Calculated properties

We ran ωB97X-D3(BJ) on the gas-phase protolysis Sn(CH3)4 + CH3SH → Sn(CH3S)(CH3)3 + CH4 and found that its entropy of activation at 298 K with respect to the free reactants (singlet channel, 1 bar standard state) is -158.1 J/(mol K) and its ZPE(TS) − ΣZPE(isolated reactants) for the singlet path is -1.7 kJ mol⁻¹.

We ran ωB97X-D3(BJ) on the gas-phase ligand exchange WO2(CH3)Cl + Al(CH3)3 → WO2(CH3)2 + Al(CH3)2Cl and found that its entropy of activation at 298 K with respect to the free reactants (singlet channel, 1 bar standard state) is -198.4 J/(mol K) and its ZPE(TS) − ΣZPE(isolated reactants) for the singlet path is 10.6 kJ mol⁻¹.

When gas-phase ligand exchange between SnH₃(CH₃) and BH₃ to form SnH₄ and BH₂CH₃ is calculated with ωB97X-D3(BJ), the entropy of activation at 298 K with respect to the free reactants (singlet channel, 1 bar standard state) is -140.9 J/(mol K) and the ZPE(TS) − ΣZPE(isolated reactants) for the singlet path is 13.6 kJ mol⁻¹.

When the gas-phase protolysis Ir(CH2CHCHCH2)Cp + HI → Ir(CH2CHCHCH2)I + CpH is calculated with ωB97X-D3(BJ), the entropy of activation at 298 K with respect to the free reactants (singlet channel, 1 bar standard state) is -140.5 J/(mol K) and the ZPE(TS) − ΣZPE(isolated reactants) for the singlet path is 10.2 kJ mol⁻¹.

When SnCl₂ + GeH₃ → SnCl + GeH₃Cl (abstraction, gas phase) is calculated with ωB97X-D3(BJ), the ΔS‡ (298 K, 1 bar, doublet path, vs. separated reactants) is -147.7 J/(mol K) and the ZPE correction to the doublet barrier height measured from the isolated reactants is 7.9 kJ mol⁻¹.

When the gas-phase protolysis MnCp2 + HI → MnCpI + CpH is calculated with ωB97X-D3(BJ) (remark: a ground state's spin is unsure), the activation entropy at 298 K and 1 bar (from separated reactants, sextet path) is -140.1 J/(mol K) and the zero-point contribution to the activation enthalpy (from separated reactants, sextet path) is 1.4 kJ/mol.

When WOF₄ + SiCl₃ → WOF₃ + SiCl₃F (abstraction, gas phase) is calculated with ωB97X-D3(BJ), the ΔS‡ (298 K, 1 bar, doublet path, vs. separated reactants) is -164.3 J/(mol K) and the ZPE correction to the doublet barrier height measured from the isolated reactants is -0.1 kJ mol⁻¹.

When InCl₃ + GeH₃ → InCl₂ + GeH₃Cl (abstraction, gas phase) is calculated with ωB97X-D3(BJ), the ΔS‡ (298 K, 1 bar, doublet path, vs. separated reactants) is -136.8 J/(mol K) and the ZPE correction to the doublet barrier height measured from the isolated reactants is 7.3 kJ mol⁻¹.

When the gas-phase abstraction Rh(Me-amd)(CO)2 + F → Rh(CH3NC(CH3)NCH2)(CO)2 + HF (Me-amd: N,N'-dimethylacetamidinate) is calculated with ωB97X-D3(BJ), the ΔS‡ (298 K, 1 bar, doublet path, vs. separated reactants) is -132.7 J/(mol K) and the ZPE correction to the doublet barrier height measured from the isolated reactants is -8.2 kJ mol⁻¹.

When the protonolysis reaction VOCl₃(g) + CH₃OH(g) → VO(CH₃O)Cl₂(g) + HCl(g) is calculated with ωB97X-D3(BJ), the entropy of activation at 298 K with respect to the free reactants (singlet channel, 1 bar standard state) is -158.3 J/(mol K) and the ZPE(TS) − ΣZPE(isolated reactants) for the singlet path is -9.5 kJ mol⁻¹.

We ran ωB97X-D3(BJ) on the gas-phase protolysis Ti(CH3)2Cp2 + CH3OH → Ti(CH3O)(CH3)2Cp + CpH and found that its entropy of activation at 298 K with respect to the free reactants (singlet channel, 1 bar standard state) is -159.8 J/(mol K) and its ZPE(TS) − ΣZPE(isolated reactants) for the singlet path is -13.0 kJ mol⁻¹.

When the gas-phase insertion SiH(CH3)3 + SiF2 → CH3Si(CH3)2SiHF2 is calculated with ωB97X-D3(BJ), the entropy of activation at 298 K with respect to the free reactants (singlet channel, 1 bar standard state) is -155.7 J/(mol K) and the ZPE(TS) − ΣZPE(isolated reactants) for the singlet path is 2.2 kJ mol⁻¹.

When the formation of B(CH₂)(CH₃)₂ and OH from B(CH₃)₃ and a free O atom via gas-phase abstraction is calculated with ωB97X-D3(BJ), the transition-state entropy relative to the separated reactants at 298 K and 1 bar for the triplet pathway is -110.3 J/(mol K) and the zero-point vibrational energy (ZPVE) contribution to the enthalpy of activation from the isolated reactants on the triplet surface is -13.7 kJ mol⁻¹.

We ran ωB97X-D3(BJ) on the gas-phase ligand exchange Cu(P(CH3)3)(acac) + SiH3N(CH3)2 → Cu(N(CH3)2)(P(CH3)3) + SiH3OC(CH3)(CHC(CH3)(O)) (acac: acetylacetonate) and found that its entropy of activation at 298 K with respect to the free reactants (singlet channel, 1 bar standard state) is -200.5 J/(mol K) and its ZPE(TS) − ΣZPE(isolated reactants) for the singlet path is 6.3 kJ mol⁻¹.

We ran ωB97X-D3(BJ) on the protonolysis reaction WOFI₃(g) + HI(g) → WOI₄(g) + HF(g) and found that its entropy of activation at 298 K with respect to the free reactants (singlet channel, 1 bar standard state) is -161.0 J/(mol K) and its ZPE(TS) − ΣZPE(isolated reactants) for the singlet path is -0.1 kJ mol⁻¹.

When the gas-phase oxidative addition Mo(EtCp)2 + SiH4 → MoH(EtCp)2(SiH3) is calculated with ωB97X-D3(BJ) (remark: spin-contaminated), the entropy of activation at 298 K with respect to the free reactants (singlet channel, 1 bar standard state) is -150.7 J/(mol K) and the ZPE(TS) − ΣZPE(isolated reactants) for the singlet path is 4.5 kJ mol⁻¹.